Computed values

- W (110), bare, reaction MoOF4 → MoF4* + O* at a full inhibitor layer of acetylacetone (enol) (bound by Hacac → C5H7O2* + ½ H2; 2.7 per nm²), 1.48 nm² cell, gas at 10 Pa: transition-state theory on rev-vdW-DF2//r²SCAN+rVV10 (remark: not checked against measurements; from a constrained structure, not a true saddle; the adsorbed precursor is ionized, so this holds only at about one per cell; the product can fall back, so it assumes a further step that takes 1 s; with estimated vibrations) log10 of the net rate per site in s⁻¹, ignoring competing reactions (250 °C) -9.9, log10 of the net rate per site in s⁻¹, ignoring competing reactions (400 °C) -8.7, log10 of the net rate per site in s⁻¹, ignoring competing reactions (550 °C) -9.5
- clean (100)-oriented TiN surface, reaction [C4H12NSi]* + Zr(NMe2)4 → NMe2* + [C4H12NSi]Zr(NMe2)3* (Zr(NMe2)4 = tetrakis(dimethylamido)zirconium) at a full inhibitor layer of bis(dimethylamino)dimethylsilane (bound by SiMe2(NMe2)2 → SiC4H12N* + C2H6N*; 1.1 per nm²), 1.78 nm² cell, gas at 10 Pa: transition-state theory on rev-vdW-DF2//r²SCAN+rVV10 (remark: not checked against measurements; a higher saddle may lie on the way; from a constrained structure, not a true saddle; with estimated vibrations) Arrhenius activation energy of the reaction from the adsorbed state (250 °C) 2.87 eV, log10 of the rate constant of the reaction from the adsorbed state in s⁻¹ (250 °C) -20.2, log10 of the forward rate per site in s⁻¹, ignoring the reverse reaction (250 °C) -29.5
- the gas-phase dissociative ionization e⁻ + HONO → NO⁺ + OH + 2 e⁻, parent molecule: nitrous acid: r²SCAN-D4//ωB97X-D3(BJ) thermochemical threshold energy at 0 K 11.72 eV
- dmbd adsorbed on Ru(10-15), dmbd: 2,3-dimethylbutadiene: optB88-vdW//rev-vdW-DF2 (remark: the same calculation in rev-vdW-DF2 missed its lab check) adsorption energy (negative if bound) -3.10 eV, formation energy (against CH4(g) and H2(g)) 2.65 eV
- SiH4(ads) → SiH3(ads) + H(ads) on Mo(110) at a N(CH3)2 precoverage of 4.5 nm⁻², 1.12 nm² cell: rev-vdW-DF2 (remark: the layer rearranges into a higher form than its reference, and a lower one may exist) Si-H distance in the transition state (breaking bond) 1.93 Å, magnitude of the transition state's imaginary frequency (rigid slab) 348 cm-1, net Bader charge on the adsorbate in the transition state -0.73 e, zero-point correction to the forward barrier -0.05 eV
- loss of one F atom from adsorbed ZnF2 to the Ir(111) surface, leaving ZnF* and F*: harmonic transition-state theory on rev-vdW-DF2 (remark: this method missed its lab check on barriers) log10 of the forward rate constant in s⁻¹ (200 °C) 10.7, log10 of the forward rate constant in s⁻¹ (300 °C) 11.0, log10 of the forward rate constant in s⁻¹ (400 °C) 11.1, log10 of the backward rate constant in s⁻¹ (300 °C, per site at unit coverages) 11.2, log10 of the reaction probability per collision from the gas (300 °C) 0.0
- [Hf(C5H7O2)(OH)3(H2O)](aq), distorted octahedral, singlet, ligand bound by 2 carbonyl O; ligand, in any protonation state: acetylacetonate: ωB97M-V/SMD//B3LYP-D4 with no outer waters intrinsic atomic orbital charge on Hf 1.70 e, intrinsic atomic orbital charge on the acetylacetonate ligand -0.42 e, intrinsic atomic orbital charge on the water ligand 0.17 e, mean intrinsic atomic orbital charge per hydroxide ligand -0.49 e, intrinsic atomic orbital charge on the most positive H 0.438 e
- amorphous InZnO_x (In/Zn = 1/3), O atom (bonded to 4 Zn; to 1 In and 3 Zn without the defect; 2.98 Å from the defect) at an O vacancy holding one H (charge +1; as H on metal; the missing O was bonded to 1 In and 3 Zn; nearest metals In at 1.9 Å, Zn at 2.0 Å, Zn at 2.0 Å, Zn at 2.3 Å and Zn at 3.4 Å): HSE06 on r²SCAN geometries (remark: such values missed their lab check; a learned potential made the glass; includes a lasting rearrangement of the glass) quadrupole coupling C_Q of ¹⁷O -2.93 MHz